DFT results

We ran r²SCAN on the (01-14) surface of PbBiTe4 (P-3m1) and found that its surface energy is 0.27 J/m2. When TeSeO$_4$ (P2$_1$) is calculated with HSE06, the calculated least direct gap is 4.43 eV. When MgAg2Sn (Fm-3m) is calculated with G₀W₀@r2SCAN, the lifetime of electrons at 2 eV by G0W0 is 11.3 fs, the inelastic mean free path of electrons at 2 eV by G0W0 is 12.9 nm, the inelastic mean free path of electrons at 5 eV by G0W0 is 3.6 nm, the lifetime of holes at 2 eV by G0W0 is 12.7 fs and the inelastic mean free path of holes at 2 eV by G0W0 is 14.6 nm. When PbSb2O6-type CaSb2O6 (P-31m) is calculated with QSGW with the vertex, the band gap by QSGW with the vertex is 6.32 eV and the least direct gap by QSGW with the vertex is 6.63 eV. Experiment gives it a band gap of 3.6 eV (layered structure). We ran rev-vdW-DF2 on Ag$_4$Cl (Cmcm) and found that its volume is 19.5 Å³/atom. We ran r²SCAN on LiLaMg$_2$ (Cmcm) and found that its volume is 26.2 Å³/atom. We ran r2SCAN+rVV10 on the (131) surface of Cs2NiTe2 (Cmmm) (no spin) and found that its surface energy is 0.39 J/m2. We ran r²SCAN on CsRbHf6O13 (Cm) and found that its density is 7.52 g/cm³, its energy above competing phases is 9 meV/atom and its cohesive energy is 7.13 eV/atom.